Simulation summary

1. LaRaCl4 in C2/c, monoclinic: r2SCAN+rVV10 reflectivity for light of wavelength 450 nm 11 %, reflectivity for light of wavelength 550 nm 17 %, reflectivity for light of wavelength 633 nm 20 %, reflectivity for light of wavelength 650 nm 20 %
2. Ti4SnC2Sb in P-6m2: r2SCAN reflectivity for light of wavelength 450 nm 42 %, reflectivity for light of wavelength 550 nm 47 %, reflectivity for light of wavelength 633 nm 49 %, reflectivity for light of wavelength 650 nm 50 %